La2FeIr4Sn3 in P-4m2 by GGA-PBEsol -> volume 21 Å³/atom
monoclinic Hf₂WAl₂Ga in C2/m, +2.25% [001]/[010] shear strain by r²SCAN+SOC -> density of states within about 0.2 eV of the Fermi level 0.550 states/eV per atom
hexagonal Ti₆CuTeSe in P6̄ by GGA-PBEsol -> volume 16 Å³/atom
Pr2Zr2O5S2 in I4/mmm by TASK -> net magnetic moment 0.4 μB/atom
hexagonal BaAg₅ in P6/mmm by GGA-PBEsol -> formation energy -0.2 eV/atom
tetragonal Lu₄ScAl₅ in P4/mmm, lattice fixed to that of Lu₄ScIn₅ by GGA-PBEsol -> density of states within about 0.2 eV of the Fermi level 0.720 states/eV per atom
monoclinic BeCuGaSe₃ in Cm, Cm ordered phase, 57% dissimilar pairs by GGA-PBEsol (remark: doubtful: it relaxed to a cell whose proportions differ from the given one's by over 8%) -> energy relative to the Cm order with 71% unlike pairs 30.82 meV/atom
rhombohedral CaNiBr₆ in R3̄ by GGA-PBEsol (remark: doubtful: two programs disagree under PBEsol) -> longitudinal speed of sound in a polycrystal 3.127 km/s